| crystal | space group | case | theory | remark | result |
|---|---|---|---|---|---|
| (211)-oriented Sr4LiB3N6 surface | Im-3m | terminated by a half-occupied layer of N, with a half-occupied layer of Sr2B2, N, a half-occupied layer of N and LiSr2B beneath, from the bulk band edges | DFT-r2SCAN | - | ionization energy 4.02 eV |
| Ca2Sb | I4/mmm | C on the Sb site, Δμ at the growth limit of lowest defect ΔH_f | r²SCAN+rVV10 with HSE06 band edges | further charges may be stable | formation energy with Fermi level at valence band top (charge -1) 3.06 eV |
| α-quartz GeO2 | - | diffusion of interstitial N, q=+3 | DFT-r2SCAN | - | migration barrier (along [0 0 1]) 1.14 eV; upper bound on the migration barrier (in all three dimensions) 1.32 eV |
| SrS3 | Aea2 | As on the S site, site at 0 0 0.46, multiplicity 4, Wyckoff letter a | r²SCAN+rVV10 with HSE06 band edges | further charges may be stable | transition level above valence band (0/-1) 0.91 eV; transition level below conduction band (0/-1) 1.12 eV |
| Ba2P | P-3m1 | - | r²SCAN+rVV10 | - | theoretical layer band gap 0.00 eV |
| (001)-oriented high-temperature Ru2Ge3 surface | - | terminated by a half-occupied layer of Ru, with 2 Ge beneath | DFT-r2SCAN | - | surface energy 2.01 J/m2 |
| (101)-oriented UGeS surface | P4/nmm | S-terminated, with Ge beneath | DFT-r2SCAN | - | outer atoms move out from slab middle (S) 0.01 Å |
| GexCd1−xSe (x = 0.75) | Pnma | random solid solution | r²SCAN+rVV10 | The cell didn't keep the structure that is given, since its atoms moved up to 2.6 Å from their sites and it was strained by 11%, so its values are those of a distorted form | mean lengths of the given structures bonds (Ge–Se) 2.56 Å; mean lengths of the given structures bonds (Cd–Se) 2.84 Å |
| ScAsS3 | Pnma | Ni on Sc's site, in the growth that favours it most | r²SCAN+rVV10 with HSE06 band edges | - | formation energy with Fermi level at valence band top (charge +1) 0.23 eV; formation energy with Fermi level at valence band top (charge 0) 0.87 eV; formation energy with Fermi level at valence band top (charge -1) 1.87 eV; formation energy with Fermi level at valence band top (charge -2) 3.93 eV; formation energy with Fermi level at valence band top (charge -3) 5.88 eV |
| ordered Hf0.5Zr0.5O2 | Pc | complex of F on the O site and a Hf-site vacancy, compositionally ordered alloy | DFT-r2SCAN | F_O–v_Hf(+1) can rearrange into a lower defect; the host may rearrange around F_O–v_Hf(+1); the host may rearrange around F_O–v_Hf(0); F_O–v_Hf can rearrange into a lower defect | transition level above valence band (+1/0) 0.33 eV |
| HgAg4Ge2S7 | Cc | Sb on the Ge site, 4a site (0.14, 0.18, 0.71), most favorable growth conditions for the defect | r²SCAN with HSE06 band edges | - | formation energy with Fermi level at valence band top (charge +1) -0.21 eV |
| BaMo2P3O12 | R-3c | - | DFT-r2SCAN | - | nearest neighbours (P–O) 1.53 Å; nearest neighbours (Mo–O) 2.03 Å; nearest neighbours (Ba–O) 2.76 Å |
| SrIrIn2 | Cmcm | (010) surface, ending in Sr over 2 In | DFT-r2SCAN | - | outer atoms move out from slab middle (Sr) -0.15 Å |
| ordered Mg0.5Hg0.5Te | I-42d | Li on the Hg site, Δμ at the growth limit of lowest defect ΔH_f | r²SCAN+rVV10 with HSE06 band edges | further charges may be stable | formation energy with Fermi level at valence band top (charge +1) 1.11 eV; formation energy with Fermi level at valence band top (charge 0) 0.99 eV; formation energy with Fermi level at valence band top (charge -1) 1.06 eV |
| BaTi8O16 | P-1 | (010) surface, ending in 2 O over 2 Ti, from the bulk band edges | r²SCAN+U | - | ionization energy 5.65 eV |
| Ga2Ca2O5 | Ima2 | - | DFT-r2SCAN | - | energy of formation -2.63 eV/atom |
| Zr3N4 | Pnma | Sc on the Zr site, direct coordinates 0.23 0.25 0.85, Wyckoff symbol 4c | r²SCAN with HSE06 band edges | - | transition level above valence band (0/-1) 0.00 eV; transition level below conduction band (0/-1) 1.98 eV |
| (100)-oriented cotunnite-type PbBr2 surface | - | Br-terminated, with Pb and Br beneath | r²SCAN+rVV10 | - | empty surface states below conduction bottom 0.26 eV; tensile surface stress averaged over directions 0.8 N/m |
| (100)-oriented Mo2MgSi2 surface | P4/mbm | Si-terminated, with Mo beneath | DFT-r2SCAN | - | work function 4.54 eV |
| stibioclaudetite (SbAsO3) | - | Sb-site vacancy | DFT-HSE06 | - | transition level above valence band (+1/-1) 2.01 eV; transition level below conduction band (+1/-1) 2.48 eV; transition level above valence band (-1/-3) 2.37 eV; transition level below conduction band (-1/-3) 2.13 eV |
| ordered Mg0.5Cd0.5Te | Pmc21 | antisite Cd on the Te sublattice, 2a site (0, 0.16, 0.63), most favorable growth conditions for the defect | r²SCAN+rVV10 with HSE06 band edges | - | formation energy with Fermi level in mid gap 2.65 eV |
| CdCN2 | R-3m | (01-12) surface, ending in N over CdC | DFT-r2SCAN | - | outer atoms move out from slab middle (N) -0.13 Å |
| WOF4 | I4 | H in an interstitial position | r²SCAN+rVV10 with HSE06 band edges | further charges may be stable | transition level above valence band (+1/0) 3.93 eV; transition level below conduction band (+1/0) 2.35 eV |
| Zr3Sr2O8 | C2/m | antisite Sr on the Zr sublattice, 4h site at (0, 0.26, 0.5) | DFT-HSE06 | - | transition level above valence band (+3/+2) 0.43 eV; transition level below conduction band (+3/+2) 5.08 eV; transition level above valence band (+2/-1) 0.94 eV; transition level below conduction band (+2/-1) 4.56 eV; transition level above valence band (-1/-2) 1.33 eV; transition level below conduction band (-1/-2) 4.18 eV |
| (221)-oriented GaAgTeS surface | Cc | AgGa2Te2S-terminated, with S beneath and, on the other side, AgS-terminated, with AgGa2Te2S beneath | r²SCAN+rVV10 | - | mean surface energy 0.49 J/m²; mean tensile surface stress averaged over directions 0.3 N/m |
| (013)-oriented ScLaC surface | Pmmn | La-terminated, with Sc and C beneath | r²SCAN+rVV10 | - | work function 2.97 eV |
| (110)-oriented β′-RuNb surface | - | RuNb-terminated, with RuNb beneath | DFT-r2SCAN | - | outer atoms move out from slab middle (Ru) -0.23 Å; outer atoms move out from slab middle (Nb) 0.03 Å |
| Ba4Nb3O12 | P63mc | (0001) surface, ending in Ba over 3 O and Nb | DFT-r2SCAN | - | work function 5.15 eV |
| (0001)-oriented MnSrLi3N3 surface | R-3 | terminated by 3 Li, with 3 N beneath | DFT-r2SCAN | - | moment within spheres of topmost atoms (Mn) 1.69 μB |
| α-Mg2V2O7 | P21/c | Mg vacancy, site 4e at 0.31 0.11 0.18, in the growth that favours it most | r²SCAN with HSE06 band edges | - | formation energy with Fermi level at valence band top (charge +3) 2.06 eV; formation energy with Fermi level at valence band top (charge +1) 2.12 eV; formation energy with Fermi level at valence band top (charge -2) 7.44 eV |
| sinoite (Si2N2O) | - | complex of a Si-site vacancy and H in an interstitial position | DFT-r2SCAN | v_Si–H_i(-3) may not be converged | transition level above valence band (-2/-3) 2.86 eV |
| ordered Sr0.5Ca0.5F2 | R-3m | Li on the Sr site, Δμ at the growth limit of lowest defect ΔH_f | r²SCAN with HSE06 band edges | further charges may be stable | formation energy with Fermi level in mid gap -0.77 eV |